[r²SCAN+rVV10] SiMe3(NMe2) adsorbed on 4H-SiC(0001), with one H on each top Si atom, coverage 1.02 per nm², intact (remark: not checked against measurements): binding energy to the surface (negative if bound) = -0.41 eV
[transition-state theory on ωB97M(2)//PBE0-D3(BJ)] the gas-phase reaction WH6 + NH3 → WH5(NH2) + H2 (remark: not checked against measurements; the reactants first form a complex; the barrier from the reactants' complex may be much higher): base-10 logarithm of the per-molecule reaction rate in s⁻¹ at 200 °C and p(co-reactant) = 100 Pa = 3.9, base-10 logarithm of the per-molecule reaction rate in s⁻¹ at 300 °C and p(co-reactant) = 100 Pa = 3.8, base-10 logarithm of the per-molecule reaction rate in s⁻¹ at 400 °C and p(co-reactant) = 100 Pa = 3.8
[r²SCAN+rVV10] α-cristobalite SiO2(101) with 4.9 single silanols per nm², band of the O-H stretch of hydrogen-bonded OH bonded to Si (the lower in wavenumber of 2 such; one mode per cell) at the reacting site after the step O-SiH2I* + H2O → O-SiH2(OH)* + HI (earlier: SiH2I2 binds at O-H and loses I as HI), 1.6 nm² cell (remark: such values missed their lab check in r2SCAN+rVV10; the product may have lower forms; rough for a hydrogen-bonded group): ν_anh (Morse estimate) = 3200 cm^-1
[harmonic transition-state theory on rev-vdW-DF2] surface reaction MoNF2(ads) → MoNF(ads) + F(ads) on the Mo/N-terminated (001) plane of β-Mo2N (remark: this method missed its lab check on barriers): log10(kf/s⁻¹) at 200 °C = 7.3, log10(kf/s⁻¹) at 300 °C = 8.4, log10(kf/s⁻¹) at 400 °C = 9.1, common logarithm of the rate constant of the back reaction in s⁻¹ per site, at 300 °C and unit coverages = 7.4
[RPBE ΔSCF on r²SCAN+rVV10 geometries] Mo(110) slab with a p(2×1) array of O adatoms in threefold-coordinated hollows (½ monolayer), C atom (bonded to H and 2 N; C-N 1.33 Å) of intact adsorbed 1,2,4-triazole, areal coverage of 0.89 per square nanometer (remark: its lab check passed, but had no case like this): C 1s binding energy (referenced to the Fermi level, calibrated to one measured line) = 286.11 eV
[r2SCAN] melt-quenched amorphous InGaZnO4 (quench rate 3 K/ps), 24 Ga atoms, quenched sample no. 7, free of defects (remark: such values missed their lab check; a learned potential made the glass): site-averaged absolute value of C_Q for ⁷¹Ga (all Ga sites) = 15.9 MHz, average absolute nuclear quadrupole coupling constant (C_Q) of ⁷¹Ga for the 17 sites with 4-fold oxygen coordination = 16.1 MHz, average absolute nuclear quadrupole coupling constant (C_Q) of ⁷¹Ga for the 7 sites with 5-fold oxygen coordination = 15.4 MHz
[HSE06 ΔSCF on r²SCAN geometries] amorphous InGaZnO_x (In/Ga/Zn molar ratio 1/3/6), In atom (with a share of the trapped electrons; neighbours O at 2.09, 2.18, 2.32, 2.57 and 2.61 Å; nearest metal Zn at 2.78 Å; 1.91 Å from the defect) at an O vacancy (charge 0; the missing O was bonded to 1 In and 2 Zn; nearest metals Zn at 1.6 Å, Zn at 1.7 Å, In at 1.9 Å, Zn at 3.0 Å and Zn at 3.0 Å) (remark: not checked against measurements; a learned potential made the glass): In 3d chemical shift in binding energy, referenced to the average of all In sites in the defect-free film = -0.16 eV
[r²SCAN+rVV10] TiO2:Mg (anatase, 1 Mg_Ti and 1 Mg_int in 8 formula units), most favorable arrangement found, P1 symmetry, no external stress, a ≤ b in the ideal anatase frame (remark: not checked against measurements; the cell is polar, so this may be a frozen ferroelectric's response; includes local shifts around the defects): point-charge polarization with formal ionic charges = 8.4 μC/cm2
[harmonic transition-state theory on RPBE//rev-vdW-DF2] reaction Ir(chd)* → Ir* + chd* on Ir(211), chd: 1,3-cyclohexadiene (remark: the barrier may be far too high, as the path may not begin at the reactant's lowest pose; DFT didn't follow the whole path): log10(kf/s⁻¹) at 200 °C = 6.5, log10(kf/s⁻¹) at 300 °C = 7.8, log10(kf/s⁻¹) at 400 °C = 8.7, common logarithm of the rate constant of the back reaction in s⁻¹ per site, at 300 °C and unit coverages = 6.1
[r²SCAN+rVV10//rev-vdW-DF2] the reaction CH3CH(CH3)NHCCH* → CH3CH(CH3)NCCH* + H* on Co/Si-terminated CoSi(100) (remark: not checked against measurements; the slab's lower magnetic state isn't used): ΔE of reaction with adsorbates at infinite separation = 0.01 eV
[r²SCAN + SOC + Boltzmann transport with a constant mean free path] La5Pb3As in P63/mcm, r2SCAN structure (remark: not checked against measurements; its Fermi surface is small, so slight doping could change this greatly): orbital MR (B ⊥ I, Bλ = 100 T nm, three-axis average) = 6.6 %, orbital MR (B ⊥ I, Bλ = 1000 T nm, three-axis average) = 200 %, ordinary (orbital) longitudinal magnetoresistance averaged over three axes at a field–mean-free-path product of 100 T nm = 1.4 %, ordinary (orbital) longitudinal magnetoresistance averaged over three axes at a field–mean-free-path product of 1000 T nm = 16 %
[B3LYP-D4/C-PCM] oxidation of the Si-Si bond in the silicon cluster model SiH2(OH)-Si(SiH3)3 by H2O2 in aqueous solution, reactants plus 3 explicit H2O, etchant conc. 1 M, multistep oxidative route (remark: this method missed its lab check): G(top) − G(bottom) at 25 °C for the two points that set the ωB97M-V barrier = 77.6 kJ/mol
[r²SCAN+rVV10 + SOC] Si adatom on free-standing monolayer h-BN (remark: the conduction band edge is a weakly bound state; such values missed their lab check): transition level ε(+2/+1) measured down from the CBM = 6.84 eV, transition level ε(+1/0) measured down from the CBM = 4.47 eV, transition level ε(0/-1) measured down from the CBM = 0.98 eV
[DD-PBE0 on HSE06 geometries] diamond cubic Si in Fd-3m, interstitial Ti, charge +2, spin 1, about C3v symmetry, nucleus: Si with 4 Si at 2.35 to 2.36 Å, 5.95 Å from the atom with the most spin, mean of 3 alike: integrated spin magnetization in the atom's Voronoi volume = 0.003 electrons
[PBE0-D3(BJ)] the gas-phase reaction MoF5(NMe2) → MoF5 + NMe2 (remark: not checked against measurements): bond dissociation enthalpy at 298 K = 191.3 kJ/mol, ΔS of reaction at T = 298 K and p = 1 bar = 195 J/(mol K)
[scalar-relativistic PBE0] an isolated pair of neutral Ti and Sb atoms, lowest electronic state found, relative to the separate atoms (remark: not checked against measurements): interaction energy ΔE_int at 1.2 Å = 74.77 eV, interaction energy ΔE_int at 1.3 Å = 49.40 eV, interaction energy ΔE_int at 1.4 Å = 32.84 eV, interaction energy ΔE_int at 1.5 Å = 21.81 eV, interaction energy ΔE_int at 1.6 Å = 13.96 eV, interaction energy ΔE_int at 1.8 Å = 5.052 eV